Calculated properties

Calculations on orthorhombic TiAl2 intermetallic [Pmmn, #59] with OFR2 yield an electronic DOS in a window of about ±0.2 eV centered on the Fermi energy of 0.673 states/eV per atom.